{"compound": "Mo3PN4", "space_group": "P-6m2", "method": "r2SCAN+rVV10", "remark": "the magnetic order is undecided", "largest site-resolved magnetic moment [Bohr magnetons]": 0.09, "magnetic polarization J [T]": 0.03, "Fermi-level spin polarization magnitude [%]": 1, "magnetic energy difference ΔE = E_other − E_FM (lowest-energy other order) [meV per magnetic atom]": 1}
{"compound": "bismuth gallium selenide (Bi3GaSe6)", "space_group": "Pnma", "method": "r2SCAN+rVV10", "atomic volume [Å³/atom]": 28.2}
{"compound": "copper beryllium oxide (CuBeO2)", "space_group": "P42/mmc", "method": "r2SCAN+U", "magnetization M [μB/atom]": 0.00}
{"compound": "yttrium molybdenum nitride (Y2Mo3N6)", "space_group": "P63/mcm", "method": "DFT (r2SCAN)", "crystallographic density D_x [g/cm^3]": 7.03, "E_coh per atom [eV per atom]": 6.06}
{"compound": "La-V-Mn compound LaVMn2", "space_group": "P4/nmm", "method": "DFT (r2SCAN)", "enthalpy of formation [eV per atom]": 0.04}
{"compound": "lanthanum zirconium nitride (La3ZrN4)", "space_group": "I-43m", "method": "DFT (r2SCAN)", "enthalpy of formation [eV per atom]": -1.61}
{"compound": "Li2V(PO4)F2", "space_group": "Pna21", "method": "r2SCAN+U", "atomic volume [Å³/atom]": 10.4}
{"compound": "cobalt palladium telluride (CoPd2Te2)", "space_group": "C2", "method": "DFT (PBEsol)", "magnetization M [μB/atom]": 0.00}
{"compound": "millerite (nickel(II) sulfide)", "method": "r2SCAN+rVV10", "remark": "the magnetic order is undecided", "magnetization M [μB/atom]": 0.00}
{"compound": "H2Si3CO5", "space_group": "Fmm2", "method": "r2SCAN+rVV10", "magnetization M [μB/atom]": 0.00}
{"compound": "FeMoO3", "space_group": "P-31c", "method": "r2SCAN+U", "magnetization M [μB/atom]": 0.00}
{"compound": "Cr2GeO5", "space_group": "P-1", "method": "DFT (r2SCAN)", "calculated energy band gap [eV]": 2.33}